{"compound": "α-cristobalite SiO2(101) with 4.9 single silanols per nm²", "system": "band of the Si-O stretch of OH bonded to Mg and Si (one mode per cell) at the reacting site after the step O-SiMe3* + MgCp2 → O-Mg(C5H5)* + Si(C5H5)Me3 (earlier: SiMe3(NMe2) binds at O-H and loses NMe2 as HNMe2), 1.6 nm² cell", "method": "rev-vdW-DF2", "remark": "such values missed their lab check in r2SCAN+rVV10; the product may have lower forms", "harmonic wavenumber [cm-1]": 821}